Calculations on the (001) surface of Ba2IrO3 (space group Immm) (13.3 Å film) with HSE06 yield a calculated VBM–CBM gap of 0.00 eV.